Relaxed structures from a DFT study of Zr(CH3O)(MeCp)(CH3) adsorbed on Al-terminated D023-ZrAl3(110)

They can include metastable forms and reference structures, such as a clean host or a free molecule. Learned potentials proposed many of the starting structures, and made any amorphous part.

A slab (Al110C8H13OZr31), relaxed in rev-vdW-DF2 with the first 80 atoms held:
163
Lattice="16.5987 0 0 -7.5872 14.7631 0 0 0 27.5" pbc="T T F"
Al 8.299 0 6
Al 15.389 0.738 6
Al 5.881 1.476 6
Al 12.971 2.215 6
Al 3.462 2.953 6
Al 10.552 3.691 6
Al 1.044 4.429 6
Al 8.134 5.167 6
Al -1.375 5.905 6
Al 5.715 6.643 6
Al -3.794 7.382 6
Al 3.296 8.12 6
Al 10.386 8.858 6
Al 0.878 9.596 6
Al 7.968 10.334 6
Al -1.541 11.072 6
Al 5.549 11.81 6
Al -3.959 12.549 6
Al 3.131 13.287 6
Al -6.378 14.025 6
Al 3.546 0.37 7.417
Zr 10.692 1.2 7.417
Zr 1.07 1.753 7.417
Al 8.216 2.583 7.417
Al -1.292 3.323 7.417
Zr 5.854 4.153 7.417
Zr 12.831 4.705 7.417
Al 3.379 5.535 7.417
Al 10.47 6.275 7.417
Zr 1.017 7.105 7.417
Zr 7.994 7.658 7.417
Al -1.458 8.488 7.417
Al 5.633 9.228 7.417
Zr -3.82 10.058 7.417
Zr 3.157 10.611 7.417
Al 10.303 11.441 7.417
Al 0.796 12.181 7.417
Zr 7.942 13.011 7.417
Zr -1.68 13.563 7.417
Al 5.466 14.393 7.417
Al 8.299 0 8.834
Al 15.389 0.738 8.834
Al 5.881 1.476 8.834
Al 12.971 2.215 8.834
Al 3.462 2.953 8.834
Al 10.552 3.691 8.834
Al 1.044 4.429 8.834
Al 8.134 5.167 8.834
Al -1.375 5.905 8.834
Al 5.715 6.643 8.834
Al -3.794 7.382 8.834
Al 3.296 8.12 8.834
Al 10.386 8.858 8.834
Al 0.878 9.596 8.834
Al 7.968 10.334 8.834
Al -1.541 11.072 8.834
Al 5.549 11.81 8.834
Al -3.959 12.549 8.834
Al 3.131 13.287 8.834
Al -6.378 14.025 8.834
Zr 3.488 0.276 10.25
Al 10.634 1.106 10.25
Al 1.127 1.846 10.25
Zr 8.273 2.676 10.25
Zr -1.349 3.229 10.25
Al 5.797 4.059 10.25
Al 12.889 4.799 10.25
Zr 3.436 5.629 10.25
Zr 10.413 6.182 10.25
Al 0.96 7.012 10.25
Al 8.051 7.752 10.25
Zr -1.401 8.582 10.25
Zr 5.576 9.134 10.25
Al -3.877 9.964 10.25
Al 3.214 10.704 10.25
Zr 10.36 11.534 10.25
Zr 0.738 12.087 10.25
Al 7.885 12.917 10.25
Al -1.623 13.657 10.25
Zr 5.523 14.487 10.25
Al 8.294 0.001 11.576
Al 5.875 1.479 11.581
Al 3.463 2.952 11.584
Al 1.047 4.426 11.583
Al -1.372 5.907 11.581
Al -3.793 7.379 11.58
Al 10.389 8.859 11.565
Al 7.97 10.336 11.578
Al 5.553 11.806 11.627
Al 3.134 13.282 11.553
Al 15.377 0.746 11.714
Al 12.972 2.213 11.694
Al 10.529 3.708 11.718
Al 8.146 5.161 11.721
Al 5.698 6.658 11.726
Al 3.315 8.116 11.727
Al 0.864 9.604 11.721
Al -1.52 11.06 11.721
Al -3.962 12.556 11.705
Al -6.349 14.014 11.736
Zr 10.667 1.193 13.036
Zr 12.839 4.714 13.049
Zr -3.817 10.042 13.049
Zr 7.946 12.974 13.039
Zr -1.672 13.576 13.044
Zr 1.069 1.752 13.064
Zr 5.843 4.147 13.052
Zr 1.013 7.092 13.053
Zr 8.005 7.682 13.056
Zr 3.164 10.637 13.059
Al 3.51 0.309 13.349
Al 10.38 11.512 13.323
Al 5.506 14.457 13.349
Al 8.255 2.669 13.403
Al 3.428 5.619 13.412
Al 10.421 6.192 13.399
Al -1.405 8.564 13.412
Al 5.596 9.197 13.426
Al 0.73 12.094 13.404
Al -1.36 3.185 13.48
Al 8.28 0.011 14.225
Al 5.877 1.483 14.232
Al 3.451 2.951 14.234
Al 1.033 4.42 14.232
Al -1.372 5.898 14.225
Al -3.787 7.375 14.23
Al 10.408 8.841 14.199
Al 7.993 10.331 14.219
Al 3.067 13.307 14.166
Al 5.472 11.866 14.411
Al 12.913 2.214 14.488
Al -3.954 12.574 14.526
Al 10.526 3.704 14.552
Al 8.135 5.172 14.556
Al 5.707 6.664 14.566
Al 3.317 8.126 14.566
Al 0.876 9.602 14.558
Al -1.535 11.067 14.56
Al -6.323 14.032 14.562
Al 15.416 0.62 14.713
Zr 7.868 12.787 16.143
O 5.78 12.333 16.227
H 10.704 11.388 16.513
H 15.126 1.468 16.736
H 8.671 9.622 16.745
H 4.335 13.718 16.814
C 15.124 0.364 16.854
C 9.813 11.517 17.127
C 8.718 10.606 17.209
H 3.986 12.006 17.23
C 4.778 12.766 17.156
H 14.128 0.152 17.282
H 15.896 0.213 17.626
H 5.925 10.073 17.742
C 9.537 12.601 17.993
H 5.232 12.92 18.147
C 7.777 11.108 18.152
H -6.416 13.461 18.159
C 6.546 10.383 18.597
C 8.274 12.354 18.614
H 6.829 9.469 19.142
H 5.932 10.994 19.271
H 7.786 12.998 19.345

A slab (Al110C8H13OZr31), relaxed in rev-vdW-DF2 with the first 80 atoms held:
163
Lattice="16.5987 0 0 -7.5872 14.7631 0 0 0 27.5" pbc="T T F"
Al 8.299 0 6
Al 15.389 0.738 6
Al 5.881 1.476 6
Al 12.971 2.215 6
Al 3.462 2.953 6
Al 10.552 3.691 6
Al 1.044 4.429 6
Al 8.134 5.167 6
Al -1.375 5.905 6
Al 5.715 6.643 6
Al -3.794 7.382 6
Al 3.296 8.12 6
Al 10.386 8.858 6
Al 0.878 9.596 6
Al 7.968 10.334 6
Al -1.541 11.072 6
Al 5.549 11.81 6
Al -3.959 12.549 6
Al 3.131 13.287 6
Al -6.378 14.025 6
Al 3.546 0.37 7.417
Zr 10.692 1.2 7.417
Zr 1.07 1.753 7.417
Al 8.216 2.583 7.417
Al -1.292 3.323 7.417
Zr 5.854 4.153 7.417
Zr 12.831 4.705 7.417
Al 3.379 5.535 7.417
Al 10.47 6.275 7.417
Zr 1.017 7.105 7.417
Zr 7.994 7.658 7.417
Al -1.458 8.488 7.417
Al 5.633 9.228 7.417
Zr -3.82 10.058 7.417
Zr 3.157 10.611 7.417
Al 10.303 11.441 7.417
Al 0.796 12.181 7.417
Zr 7.942 13.011 7.417
Zr -1.68 13.563 7.417
Al 5.466 14.393 7.417
Al 8.299 0 8.834
Al 15.389 0.738 8.834
Al 5.881 1.476 8.834
Al 12.971 2.215 8.834
Al 3.462 2.953 8.834
Al 10.552 3.691 8.834
Al 1.044 4.429 8.834
Al 8.134 5.167 8.834
Al -1.375 5.905 8.834
Al 5.715 6.643 8.834
Al -3.794 7.382 8.834
Al 3.296 8.12 8.834
Al 10.386 8.858 8.834
Al 0.878 9.596 8.834
Al 7.968 10.334 8.834
Al -1.541 11.072 8.834
Al 5.549 11.81 8.834
Al -3.959 12.549 8.834
Al 3.131 13.287 8.834
Al -6.378 14.025 8.834
Zr 3.488 0.276 10.25
Al 10.634 1.106 10.25
Al 1.127 1.846 10.25
Zr 8.273 2.676 10.25
Zr -1.349 3.229 10.25
Al 5.797 4.059 10.25
Al 12.889 4.799 10.25
Zr 3.436 5.629 10.25
Zr 10.413 6.182 10.25
Al 0.96 7.012 10.25
Al 8.051 7.752 10.25
Zr -1.401 8.582 10.25
Zr 5.576 9.134 10.25
Al -3.877 9.964 10.25
Al 3.214 10.704 10.25
Zr 10.36 11.534 10.25
Zr 0.738 12.087 10.25
Al 7.885 12.917 10.25
Al -1.623 13.657 10.25
Zr 5.523 14.487 10.25
Al 7.959 10.334 11.549
Al 8.303 0.001 11.583
Al 5.884 1.485 11.588
Al 3.466 2.955 11.585
Al 1.049 4.429 11.581
Al -1.37 5.9 11.561
Al -3.784 7.377 11.594
Al 10.383 8.851 11.634
Al 5.544 11.812 11.579
Al 3.13 13.286 11.579
Al 15.376 0.747 11.721
Al 12.991 2.208 11.71
Al 10.543 3.697 11.723
Al 8.15 5.159 11.702
Al 5.702 6.655 11.71
Al 3.308 8.114 11.717
Al 0.858 9.608 11.719
Al -1.53 11.066 11.722
Al -3.976 12.557 11.727
Al -6.359 14.017 11.722
Zr 12.851 4.718 13.049
Zr 1.01 7.095 13.046
Zr 7.985 7.661 13.035
Zr 3.153 10.631 13.046
Zr 7.936 12.999 13.045
Zr 10.698 1.197 13.051
Zr 1.084 1.767 13.053
Zr 5.89 4.182 13.088
Zr -3.827 10.049 13.06
Zr -1.669 13.588 13.054
Al 10.455 6.262 13.154
Al 3.506 0.304 13.41
Al 8.297 2.704 13.429
Al -1.337 3.234 13.413
Al 3.429 5.621 13.392
Al -1.411 8.57 13.414
Al 5.564 9.152 13.382
Al 0.747 12.115 13.404
Al 5.513 14.453 13.374
Al 10.349 11.508 13.451
Al 8.307 0.019 14.233
Al 5.898 1.496 14.241
Al 3.487 2.968 14.231
Al 1.057 4.43 14.231
Al -1.355 5.901 14.191
Al -3.793 7.384 14.236
Al 7.925 10.337 14.162
Al 5.54 11.811 14.228
Al 3.129 13.296 14.228
Al 10.368 8.881 14.414
Al 12.988 2.161 14.531
Al 5.683 6.684 14.527
Al 3.295 8.125 14.546
Al 15.386 0.732 14.552
Al 10.604 3.679 14.577
Al 0.869 9.61 14.552
Al -1.532 11.075 14.555
Al -3.966 12.559 14.56
Al -6.366 14.027 14.558
Al 8.221 5.224 14.732
Zr 10.621 6.228 16.08
O 10.092 8.365 16.189
H 13.079 4.252 16.689
H 7.35 5.11 16.662
H 8.15 8.962 16.678
H -2.82 6.851 16.834
C 8.336 5.588 16.868
C 9.179 9.001 17.084
C 12.537 5.024 17.226
H 9.467 10.055 17.228
C 12.885 6.404 17.266
H 8.059 6.56 17.308
H 8.753 4.928 17.641
H -4.436 9.179 17.662
C 11.377 4.846 18.017
C 11.971 7.079 18.125
H 9.194 8.49 18.058
H 10.867 3.902 18.195
C 12.085 8.513 18.535
C 11.022 6.12 18.563
H -3.604 8.654 19.139
H 11.23 8.834 19.143
H 10.186 6.316 19.232

A slab (Al110C8H13OZr31), relaxed in rev-vdW-DF2 with the first 80 atoms held:
163
Lattice="16.5987 0 0 -7.5872 14.7631 0 0 0 27.5" pbc="T T F"
Al 8.299 0 6
Al 15.389 0.738 6
Al 5.881 1.476 6
Al 12.971 2.215 6
Al 3.462 2.953 6
Al 10.552 3.691 6
Al 1.044 4.429 6
Al 8.134 5.167 6
Al -1.375 5.905 6
Al 5.715 6.643 6
Al -3.794 7.382 6
Al 3.296 8.12 6
Al 10.386 8.858 6
Al 0.878 9.596 6
Al 7.968 10.334 6
Al -1.541 11.072 6
Al 5.549 11.81 6
Al -3.959 12.549 6
Al 3.131 13.287 6
Al -6.378 14.025 6
Al 3.546 0.37 7.417
Zr 10.692 1.2 7.417
Zr 1.07 1.753 7.417
Al 8.216 2.583 7.417
Al -1.292 3.323 7.417
Zr 5.854 4.153 7.417
Zr 12.831 4.705 7.417
Al 3.379 5.535 7.417
Al 10.47 6.275 7.417
Zr 1.017 7.105 7.417
Zr 7.994 7.658 7.417
Al -1.458 8.488 7.417
Al 5.633 9.228 7.417
Zr -3.82 10.058 7.417
Zr 3.157 10.611 7.417
Al 10.303 11.441 7.417
Al 0.796 12.181 7.417
Zr 7.942 13.011 7.417
Zr -1.68 13.563 7.417
Al 5.466 14.393 7.417
Al 8.299 0 8.834
Al 15.389 0.738 8.834
Al 5.881 1.476 8.834
Al 12.971 2.215 8.834
Al 3.462 2.953 8.834
Al 10.552 3.691 8.834
Al 1.044 4.429 8.834
Al 8.134 5.167 8.834
Al -1.375 5.905 8.834
Al 5.715 6.643 8.834
Al -3.794 7.382 8.834
Al 3.296 8.12 8.834
Al 10.386 8.858 8.834
Al 0.878 9.596 8.834
Al 7.968 10.334 8.834
Al -1.541 11.072 8.834
Al 5.549 11.81 8.834
Al -3.959 12.549 8.834
Al 3.131 13.287 8.834
Al -6.378 14.025 8.834
Zr 3.488 0.276 10.25
Al 10.634 1.106 10.25
Al 1.127 1.846 10.25
Zr 8.273 2.676 10.25
Zr -1.349 3.229 10.25
Al 5.797 4.059 10.25
Al 12.889 4.799 10.25
Zr 3.436 5.629 10.25
Zr 10.413 6.182 10.25
Al 0.96 7.012 10.25
Al 8.051 7.752 10.25
Zr -1.401 8.582 10.25
Zr 5.576 9.134 10.25
Al -3.877 9.964 10.25
Al 3.214 10.704 10.25
Zr 10.36 11.534 10.25
Zr 0.738 12.087 10.25
Al 7.885 12.917 10.25
Al -1.623 13.657 10.25
Zr 5.523 14.487 10.25
Al 8.304 0.001 11.559
Al 5.877 1.48 11.576
Al 3.457 2.956 11.582
Al 1.043 4.429 11.585
Al -1.372 5.904 11.583
Al 12.805 7.377 11.581
Al 10.388 8.858 11.58
Al 7.966 10.331 11.572
Al 5.547 11.811 11.581
Al 3.138 13.286 11.615
Al 15.369 0.746 11.726
Al 12.983 2.199 11.726
Al 10.538 3.699 11.721
Al 8.155 5.153 11.72
Al 5.708 6.644 11.702
Al 3.315 8.106 11.725
Al 0.865 9.607 11.713
Al -1.543 11.073 11.69
Al -3.986 12.562 11.717
Al -6.368 14.016 11.721
Zr 5.846 4.14 13.044
Zr 8.012 7.661 13.046
Zr -3.829 10.045 13.047
Zr -1.686 13.588 13.037
Zr 10.671 1.18 13.056
Zr 1.069 1.765 13.052
Zr 12.84 4.713 13.053
Zr 1.017 7.107 13.067
Zr 3.188 10.629 13.058
Zr 7.926 12.99 13.058
Al 5.614 9.131 13.298
Al 3.486 0.296 13.402
Al 8.26 2.675 13.401
Al -1.345 3.24 13.409
Al 3.417 5.594 13.36
Al 10.427 6.191 13.412
Al 10.351 11.519 13.401
Al 0.745 12.106 13.371
Al 5.476 14.432 13.417
Al -1.377 8.604 13.466
Al 8.254 0.039 14.179
Al 5.863 1.487 14.226
Al 3.455 2.952 14.233
Al 1.039 4.438 14.236
Al -1.375 5.916 14.233
Al -3.788 7.38 14.226
Al 10.393 8.854 14.231
Al 7.987 10.321 14.213
Al 5.567 11.773 14.223
Al 3.052 13.33 14.38
Al 5.7 6.632 14.511
Al 3.323 8.089 14.525
Al -1.581 11.121 14.475
Al 15.364 0.736 14.564
Al 12.973 2.189 14.563
Al 10.545 3.687 14.556
Al 8.142 5.162 14.559
Al -3.986 12.566 14.55
Al -6.381 14.022 14.556
Al 0.978 9.598 14.696
Zr 3.237 10.83 16.189
O 2.85 12.913 16.233
H 5.808 8.901 16.488
H -0.012 9.735 16.646
C 1.033 10.055 16.845
H 6.325 11.517 16.907
H 1.953 14.655 16.913
C 5.233 9.567 17.131
H 3.866 7.139 17.329
C 5.496 10.955 17.332
H 0.892 11.068 17.277
C 2.675 13.898 17.259
H 3.633 14.4 17.469
H 1.364 9.363 17.632
C 4.14 9.188 17.956
C 3.641 7.794 18.184
H 2.292 13.422 18.173
C 4.554 11.439 18.276
H 2.556 7.757 18.365
C 3.709 10.362 18.644
H 4.497 12.456 18.652
H 4.133 7.366 19.073
H 2.888 10.409 19.357

A slab (Al110C8H13OZr31), relaxed in rev-vdW-DF2 with the first 80 atoms held:
163
Lattice="16.5987 0 0 -7.5872 14.7631 0 0 0 27.5" pbc="T T F"
Al 8.299 0 6
Al 15.389 0.738 6
Al 5.881 1.476 6
Al 12.971 2.215 6
Al 3.462 2.953 6
Al 10.552 3.691 6
Al 1.044 4.429 6
Al 8.134 5.167 6
Al -1.375 5.905 6
Al 5.715 6.643 6
Al -3.794 7.382 6
Al 3.296 8.12 6
Al 10.386 8.858 6
Al 0.878 9.596 6
Al 7.968 10.334 6
Al -1.541 11.072 6
Al 5.549 11.81 6
Al -3.959 12.549 6
Al 3.131 13.287 6
Al -6.378 14.025 6
Al 3.546 0.37 7.417
Zr 10.692 1.2 7.417
Zr 1.07 1.753 7.417
Al 8.216 2.583 7.417
Al -1.292 3.323 7.417
Zr 5.854 4.153 7.417
Zr 12.831 4.705 7.417
Al 3.379 5.535 7.417
Al 10.47 6.275 7.417
Zr 1.017 7.105 7.417
Zr 7.994 7.658 7.417
Al -1.458 8.488 7.417
Al 5.633 9.228 7.417
Zr -3.82 10.058 7.417
Zr 3.157 10.611 7.417
Al 10.303 11.441 7.417
Al 0.796 12.181 7.417
Zr 7.942 13.011 7.417
Zr -1.68 13.563 7.417
Al 5.466 14.393 7.417
Al 8.299 0 8.834
Al 15.389 0.738 8.834
Al 5.881 1.476 8.834
Al 12.971 2.215 8.834
Al 3.462 2.953 8.834
Al 10.552 3.691 8.834
Al 1.044 4.429 8.834
Al 8.134 5.167 8.834
Al -1.375 5.905 8.834
Al 5.715 6.643 8.834
Al -3.794 7.382 8.834
Al 3.296 8.12 8.834
Al 10.386 8.858 8.834
Al 0.878 9.596 8.834
Al 7.968 10.334 8.834
Al -1.541 11.072 8.834
Al 5.549 11.81 8.834
Al -3.959 12.549 8.834
Al 3.131 13.287 8.834
Al -6.378 14.025 8.834
Zr 3.488 0.276 10.25
Al 10.634 1.106 10.25
Al 1.127 1.846 10.25
Zr 8.273 2.676 10.25
Zr -1.349 3.229 10.25
Al 5.797 4.059 10.25
Al 12.889 4.799 10.25
Zr 3.436 5.629 10.25
Zr 10.413 6.182 10.25
Al 0.96 7.012 10.25
Al 8.051 7.752 10.25
Zr -1.401 8.582 10.25
Zr 5.576 9.134 10.25
Al -3.877 9.964 10.25
Al 3.214 10.704 10.25
Zr 10.36 11.534 10.25
Zr 0.738 12.087 10.25
Al 7.885 12.917 10.25
Al -1.623 13.657 10.25
Zr 5.523 14.487 10.25
Al 5.89 1.471 11.592
Al 3.458 2.946 11.63
Al 1.034 4.429 11.556
Al -1.381 5.906 11.579
Al -3.794 7.38 11.58
Al 10.39 8.858 11.583
Al 7.971 10.342 11.588
Al 5.552 11.812 11.585
Al 3.137 13.286 11.581
Al 0.717 14.757 11.564
Al 15.377 0.75 11.709
Al 12.983 2.209 11.717
Al 10.532 3.703 11.719
Al 8.145 5.16 11.722
Al 5.698 6.651 11.726
Al 3.315 8.111 11.722
Al 0.864 9.604 11.721
Al -1.52 11.066 11.709
Al -3.968 12.555 11.72
Al -6.361 14.017 11.701
Zr 10.684 1.19 13.046
Zr 1.062 1.754 13.04
Zr 12.829 4.726 13.046
Zr 1.012 7.092 13.047
Zr -3.813 10.053 13.049
Zr -1.659 13.575 13.049
Zr 5.847 4.14 13.059
Zr 8.005 7.682 13.053
Zr 3.171 10.624 13.053
Zr 7.975 13.038 13.085
Al 3.533 0.358 13.159
Al 8.267 2.666 13.412
Al -1.358 3.248 13.381
Al 3.423 5.599 13.449
Al 10.421 6.21 13.404
Al -1.411 8.546 13.371
Al 5.592 9.16 13.41
Al 10.381 11.557 13.426
Al 0.751 12.093 13.412
Al 5.515 14.477 13.389
Al 5.89 1.475 14.234
Al 1.004 4.428 14.177
Al -1.383 5.904 14.229
Al -3.795 7.39 14.229
Al 10.393 8.876 14.234
Al 7.984 10.352 14.24
Al 5.573 11.825 14.231
Al 3.144 13.288 14.232
Al 0.732 14.762 14.198
Al 3.449 2.97 14.408
Al 15.354 0.778 14.522
Al 12.97 2.22 14.544
Al -1.522 11.017 14.528
Al 10.544 3.705 14.551
Al 8.142 5.168 14.553
Al 5.708 6.651 14.558
Al 3.308 8.119 14.557
Al 0.874 9.59 14.553
Al -3.909 12.537 14.558
Al -6.301 14.073 14.718
Zr 3.679 0.294 16.099
O 3.199 2.433 16.179
H -7.207 14.056 16.628
H -1.311 13.186 16.65
H 1.486 3.416 16.838
H 6.718 1.069 16.941
C -6.19 14.45 16.858
C 2.516 3.191 17.174
C -1.935 13.874 17.215
C 5.875 0.512 17.345
H 1.185 0.676 17.304
H 3.046 4.14 17.357
H -3.271 11.436 17.437
H -5.84 13.754 17.632
C -3.083 13.521 17.972
H 2.459 2.62 18.114
C 4.865 1.03 18.198
C -3.576 12.13 18.234
H -4.671 12.081 18.323
H 4.761 2.071 18.492
C -3.572 14.725 18.571
H 3.149 0.034 19.227
H -3.156 11.755 19.183
